Simulation summary

Calculations on the (001) surface of BaCaPb (space group P4/nmm) (8.4 Å film) with GGA-PBEsol yield a calculated E_g^dir of 0.303 eV.

Calculations on a (11-20)-oriented surface of ordered GeSe0.5Te0.5 (space group R3m, rhombohedral) (4.1 Å film) with HSE yield a calculated E_g^dir of 1.592 eV.